{"formula": "Na2AcNpCl8", "sg": "P2/m", "xc": "HSE06", "calculated smallest direct band-gap energy E_g,dir [eV]": 3.79}
{"formula": "Hf2Ru5GeB2", "sg": "P4/mbm", "xc": "r2SCAN", "worst-axis resistivity scaling figure of merit ρ_0 × λ [×10⁻¹⁶ Ω m²]": 36.4}
{"formula": "SnPd3Sc", "sg": "Cmcm", "xc": "r2SCAN", "Sn 5p orbital occupancy per atom": 2.9, "normalized first moment of the occupied Sn 5p projected density of states about E_F [eV]": -3.56}
{"formula": "Bi2Pd2Ca", "sg": "P21/m", "xc": "r2SCAN", "unscreened intraband plasma energy [eV]": 3.92, "lowest unscreened intraband plasma energy over electric-field directions [eV]": 2.66, "lowest plasmon energy [eV]": 11.02, "−Re(ε)/Im(ε) at a wavelength of 633 nm": 0.21, "solar absorptance α_s (opaque) [%]": 43, "luminous transmittance T_lum for a 10 nm thin film [%]": 38}